Calculations on the reaction Al(iBu)3 → AlC8H18* + C4H9* (Al(iBu)3 = triisobutylaluminium) on amorphous SiO2 with 4.1 OH per nm² (1.45 nm² cell, gas at 10 Pa) with transition-state theory on HSE06-D3(BJ)//r²SCAN+rVV10 (remark: r2SCAN+rVV10 missed its lab check on sticking probabilities; one patch of a glass that a learned potential made; the slab has a lower form; with estimated vibrations) yield a log10 of the rate constant from the adsorbed state in s⁻¹ at 250 °C of 0.3.